At the rev-vdW-DF2 level, the reaction Ru(C6H6)(chd)* → Ru(cyclo[CCHCHCHCHCH])(chd)* + H* on Ru(0001) precovered with 3.8 NH per nm² (1.59 nm² cell, chd: 1,3-cyclohexadiene) shows a C-H bond length in the transition state (breaking bond) of 1.54 Å, a magnitude of the imaginary vibrational wavenumber at the saddle point, slab kept rigid of 746 1/cm, a net Bader charge on the adsorbate in the activated complex of -0.26 e and a change in forward activation energy on including zero-point energy of -0.13 eV.